Simulation summary

The (010) surface of Sr2LaSbO6 (P21/c) (ending in O over O and SrO, from the bulk band edges) was studied in HSE06 hybrid DFT, where its EA equals 1.17 eV.